First-principles data

Compound & Space group & Case & observed & Theory & Remark & E_vac − E_VBM [eV] \\
\hline
beta-Si3N4 & P63/m & (0001) surface, 7.3 Å film & - & GGA-PBE & - & 5.76 \\
LiAlF4 & - & thin film exposing the (110) face, about 9 Å thick, with H for the outermost F & - & GGA-PBE & - & 7.60 \\
AgLiCl2 & R-3m & (10-10) face, 6.4 Å film & - & GGA-PBEsol & - & 5.92 \\
Cd2SSe & P3m1 & (11-20) face, 8.4 Å film & - & PBE0@PBE & - & 6.96 \\
Hf3ZrS4Se4 & Pm & sheet, 2 layers & - & rSCAN & - & 6.12 \\
2H-SnS2 & - & nanosheet, 2 layers & SnS2 (P-3m1): ionisation energy 6.44 eV (single crystal, 300 K, slight surface contamination, possible band bending, XPS) & PBE0@PBE & - & 7.65 \\
InSbSeTe2 & R3m & sheet, 1 layer & - & DFT-LDA & doubtful & 4.00 \\
wurtzite GaP & P63mc & (11-20) surface, 11.6 Å film & GaP (F-43m): ionisation energy 6 eV (approximate) & GGA-PBE & - & 5.41 \\
AlBN2 & - & (11-20) film, about 9 Å thick ({110} on the underlying cubic axes), with Sb for the outermost N & - & HSE06@PBE & - & 5.36 \\
AlGaO3 & R3c & (11-20) face, 7.3 Å film & - & HSE06@PBE & - & 8.34 \\
HfNF & F-43m & (110) face, 9.1 Å film & - & AM05 & - & 4.82 \\
In2SeS & Pm & nanosheet, 2 layers & - & PBE+D3 & - & 5.93 \\
wurtzite AlN & - & (11-20) face, 7.8 Å film & AlN (P63mc): ionisation energy 9.5 eV (air-exposed epitaxial film, unchanged after sputter and anneal, synchrotron ARUPS) & GGA-PBEsol & - & 5.73 \\
cubic Cs3AlF6 & Fm-3m & (110) face, 13.0 Å film & - & DFT-LDA & - & 6.72 \\
2H-GaSb & - & (10-10) face, 7.5 Å film & GaSb (F-43m): ionisation energy 4.71 eV (photothreshold) & r²SCAN & - & 4.75 \\
MgZnF4 & Cmmm & (100) surface, 13.4 Å film & - & HSE06@PBE & - & 10.85 \\
corundum-type In2O3 & R-3c & (0001) face, 9.8 Å film & In2O3 (Ia-3): ionisation energy 8.15 eV & HSE06@PBE & - & 7.62 \\
Al3GaTe4 & - & nanosheet & - & DFT-LDA & - & 5.03 \\
Ba2BiTaO6 & C2/m & (010) surface, 9.1 Å film & - & r²SCAN & - & 4.46 \\
BiSbSTe2 & R3m & nanosheet, 3 layers & - & PBE+D3(BJ) & doubtful & 5.91 \\
ZnSiN2 & P3m1 & (11-20) face, 7.7 Å film & - & RPBE & - & 4.91 \\
NaNbO3 & - & thin film exposing the (10-11) face, about 9 Å thick, with S for the outermost O & - & r2SCAN+D3(BJ)-ATM & - & 6.68 \\
BaCdSbF & P4/nmm & (100) face, 4.6 Å film & - & PBE+D3(BJ) & - & 3.68 \\
TaVO5 & Pmn21 & (100) face, 3.8 Å film & - & GGA-PBE & - & 6.95 \\
HfNbO4 & Pmmn & (100) face, 7.1 Å film & - & PW91 & - & 3.32 \\
wurtzite HgTe & P63mc & (10-10) face, 15.9 Å film & HgTe (F-43m): ionisation energy 5.5 eV (photoelectric threshold) & PBEsol+D3(BJ) & - & 4.90 \\
InGaAlAs3 & Cm & (010) face, 4.1 Å film & - & HSE06@PBE & - & 5.70 \\
PtSSe & - & sheet & - & GGA-PBE & doubtful & 5.62 \\
t-HfO2 & - & (100) face, 10.8 Å film & - & GGA-PBEsol & - & 5.95 \\
BaZnF4 & Cmc21 & (010) face, 7.3 Å film & - & B3LYP & - & 9.05 \\
Al5Ga3Te4Se4 & - & nanosheet & - & GGA-PBE & doubtful & 5.11 \\
GeSiO4 & C2221 & (110) face, 5.0 Å film & - & HSE06@PBE & - & 9.84 \\